According to r2SCAN, cubic MnO₃Sr (along: 1 0 0) has a [100] ideal tensile strength of 24.4 GPa and an elongation at peak tensile stress of 20 %.